HISS gives a pair made of boron at the germanium position and a vacancy on the silicon sublattice in zinc-blende Si0.5Ge0.5 (ordered compound, not a random alloy, M_tot(q = +1) = 0 μB, M_tot(q = 0) = 1 μB) (remark: such values missed their lab check) a relaxation energy (charge +1, from the geometry of charge 0) of 0.17 eV, a Huang Rhys factor (charge +1, from the geometry of charge 0) of 17, an effective phonon energy (charge +1, along the +1/0 configuration coordinate) of 10 meV, a relaxation energy (charge 0, from the geometry of charge +1) of 0.08 eV, a Huang Rhys factor (charge 0, from the geometry of charge +1) of 8.6 and an effective phonon energy (charge 0, along the +1/0 configuration coordinate) of 10 meV.
HSE06 on r2SCAN geometries predicts that an O atom (bonded to 1 In and 2 Ga at 1.80 to 2.20 Å) in a-InGaZnO (In:Ga:Zn = 2:1:1) (defect-free quenched configuration #5) (remark: such values missed their lab check; a learned potential made the glass) has a quadrupole coupling C_Q of ¹⁷O of 5.30 MHz.
r2SCAN+rVV10//rev-vdW-DF2 predicts that the reaction IrCl(CO)3(g) + 1/2 SiH(CH3)3(g) → Ir(s) + 1/2 SiCl(CH3)3(g) + 3 CO(g) + 1/2 HCl(g) (remark: this method missed its lab check, putting depositions too far uphill) has an electronic reaction energy of 1.49 eV, a reaction free energy with each gas at 1 bar (200 °C) of -0.26 eV, a reaction free energy with each gas at 1 bar (300 °C) of -0.59 eV and a reaction free energy with each gas at 1 bar (400 °C) of -0.92 eV.
LAK on r2SCAN geometries predicts that an O atom (bonded to 2 In and 1 Zn; 3.73 Å from the defect) at interstitial H (charge -1; as a hydroxyl; nearest metals Ga at 2.4 Å, In at 2.5 Å, Zn at 2.6 Å, In at 2.6 Å and Ga at 3.5 Å) in a-InGaZnO4 (cooling rate 3 K/ps) (remark: such values missed their lab check; a learned potential made the glass; metals trap two of the electrons, and in HSE06 such forms are almost never as stable as charge +1; includes a lasting rearrangement of the glass) has a quadrupole coupling C_Q of ¹⁷O of 4.62 MHz.
r2SCAN+rVV10 gives wurtzite AlN with Y on 8.33% of the cation sites ((0001) film at -3% biaxial strain, one quasi-random Al44Y4N48 cell) an effective coordination number of Al of 4.0, a mean bond length of Al of 1.873 Å, an effective coordination number of Y of 4.0, a mean bond length of Y of 2.159 Å, an effective coordination number of N of 3.8 and a mean bond length of N of 1.880 Å.
r²SCAN gives CoAl in Pm-3m (under [111] uniaxial tensile stress) a Young's modulus (at small strain) of 388 GPa.
r2SCAN+rVV10 gives Zn/W co-substituted wurtzite AlN with cation-site fractions of 25% Zn and 8.33% W (cell relaxed to zero stress, single Al32Zn12W4N48 SQS, all units switched together via the layered hexagonal phase) (remark: an electronic state is unsure) a volume per cation site (at the transition state) of 20.84 Å³ and a c/a ratio (at the transition state) of 1.285.
RPBE//rev-vdW-DF2 gives SiF(CH3)2* on Ru(0001) (remark: the same calculation in rev-vdW-DF2 missed its lab check) a formation energy (against CH4(g), SiH4(g), HF(g) and H2(g)) of -0.68 eV.
ωB97M-V//r2SCAN+rVV10 gives O3 adsorbed on hydroxylated β-Ga2O3(010) with 5.8 terminal OH and 5.8 bridging OH per nm² (intact molecule, surface coverage 0.73 nm^-2) (remark: not checked against measurements) an adsorption energy (negative if bound) of -0.31 eV.
transition-state theory on ωB97M-V//r2SCAN+rVV10 gives 1-hexyne adsorbed on a-Al2O3 with an OH site density of 7.2 sites/nm² (1.11 nm² surface unit cell) (remark: not checked against measurements; includes a surface proton's move; one patch of a glass that a learned potential made; the slab has a lower form) a Arrhenius activation energy of molecular desorption (250 °C) of 0.81 eV, a log10 of the rate constant of molecular desorption in s⁻¹ (150 °C) of 7.4, a log10 of the rate constant of molecular desorption in s⁻¹ (250 °C) of 9.3, a log10 of the rate constant of molecular desorption in s⁻¹ (350 °C) of 10.5 and a log10 of the rate constant of molecular desorption in s⁻¹ (450 °C) of 11.4.
r2SCAN+rVV10 gives the reaction Al-N + NH3 → Al-NH2 + H-N of one molecule with one Al-N bond in amorphous-phase AlN (at one 2.06 Å bond picked as typical, with the attacked Al bonded to 4 N, and the leaving N to 5 Al at angles of 90°, 96°, 110° and 154° to the bond) (remark: a learned potential made the glass; other bonds change too; the molecule falls apart with no barrier; includes a lasting rearrangement of the glass) a zero-point correction to the reaction energy (from the free gas and the empty glass) of 0.24 eV.
RPBE gives B at the Mo(110)/TaN(0001) coincidence interface with Ta-terminated WC-type TaN (area per solute 1.05 nm², supercell with 15:14 surface cells, rotation angle 0.4°, in-plane strains in TaN of 1.4% and -0.7%) (remark: the same calculation in r2SCAN missed its lab check; an idealized interface, with no sites tried inside the TaN) a Rice-Wang change in the work of separation per solute atom (negative if embrittling) (solute on the TaN fracture surface) of 0.19 eV.
PBE0-D3(BJ)//ωB97X-D3(BJ) gives dissociative ionization of gas-phase SiHFBr by electron impact to give SiFBr⁺ + H + 2e⁻ (remark: not checked against measurements) a thermochemical threshold energy at 0 K of 11.68 eV.
r²SCAN gives Ta in Im-3m (in tension along [211], other stresses relaxed) (remark: this method missed its lab check) a ratio of the ideal strength to the Young's modulus of 0.084.
HSE predicts that Ni on C's site in C in Fd-3m (charge +1, 1 unpaired electron) (remark: rough, as its spin state depends on the k-points) has a distance from Ni to C (the nearest C) of 1.75 Å and a distance from Ni to C (the 2nd to 4th nearest C) of 1.75 Å.
harmonic transition-state theory on optB88-vdW//rev-vdW-DF2 predicts that the surface dissociation step Al(CH2CHCH2)I2* + * → Al(CH2CHCH2)I* + I* on Al/Ni-terminated NiAl(110) (remark: the same calculation in rev-vdW-DF2 missed its lab check on barriers) has a log10 of the backward rate constant in s⁻¹ (300 °C, per site at unit coverages) of 10.9 and a log10 of the reaction probability per collision from the gas (300 °C) of 0.0.
r²SCAN gives substitutional Mg solute on the Hf site at the (0001) deformation fault (I2) in Hf in P6_3/mmc (remark: this method missed its lab check) a change in the fault energy per 1% of sites (estimated for a dilute random solution) of -11.2 mJ/m².
r2SCAN+rVV10 gives HfCl4 adsorbed on a full inhibitor layer of aniline (bound by aniline → C6H6N* + ½ H2; 2.0 per nm²) on bare Co(0001) (1.47 nm² cell) (remark: not checked against measurements; the inhibitors move aside, over an unknown barrier) a molecular adsorption energy (negative if bound) of -2.12 eV.
HSE predicts that Zn on B's site beside a vacancy of N in free-standing monolayer h-BN (remark: such sites, shapes and spins missed their lab check) has a net spin moment (charge -1) of 1 μB, a distance from the Zn atom to its nearest neighbour, N (charge -1) of 1.88 Å and a Bader charge of the Zn atom (charge -1) of 0.72 e.
optB88-vdW//r2SCAN+rVV10 gives the reaction Ru(tmm)(CO)3 → Ru(tmm)(CO)2* + CO (Ru(tmm)(CO)3 = tricarbonyl(trimethylenemethane)ruthenium) at a full inhibitor layer of octylphosphonic acid (bound by OctPO3H2 + OH* → PC8H18O3* + H2O; 0.7 per nm²) on methylated amorphous SiO2 (a model of SiOCH), with 2.8 Si-CH3 and 1.4 OH per nm² (1.45 nm² cell) (remark: not checked against measurements; one patch of a glass that a learned potential made; the slab may have a lower form) a reaction energy (from the separated reactants to the separated products) of 1.01 eV.
PBEsol ΔSCF on r2SCAN+rVV10 geometries predicts that a surface Hf atom (bonded to 6 O, and to C of the adsorbate; 1.6 Å below the adsorbate-free surface's top heavy atom) beside intact adsorbed pyrrole on HfO2(-111) (monoclinic, hydroxylated, 2.3 terminal OH nm⁻² + 2.3 bridging OH nm⁻²) (areal coverage of 0.76 per square nanometer) (remark: its lab check passed, but had no case like this; less sure for a transition metal in a compound) has a core-level Hf 4f7/2 binding-energy shift (relative to the substrate's own line) of 0.17 eV.
rev-vdW-DF2 gives the splitting of surface-bound RuO4 into adsorbed RuO3 and one oxygen adatom on the aluminum-terminated (100) face of RuAl precovered with 22.3 ruthenium atoms per square nanometer (1.07 nm² surface supercell) (remark: this method missed its lab check on clean surfaces' barriers; the surface itself rearranges; the layer rearranges into a lower form than its reference; the layer is metastable) an energy of the transition state relative to the gas-phase reactant of -7.58 eV and an energy of the transition state less that on the clean surface, both relative to the gas of -0.45 eV.
ωB97M-V//ωB97X-D3(BJ) gives loss of a neutral I atom from gaseous TeI⁻ to give Te⁻ (remark: not checked against measurements) a dissociation energy at 0 K of 2.14 eV.
CCSD(T)//ωB97X-D3(BJ) gives the gas-phase dissociative ionization e⁻ + B(GeH3)Cl2 → BCl2⁺ + GeH3 + 2 e⁻ (remark: not checked against measurements) a thermochemical threshold energy at 0 K of 10.83 eV.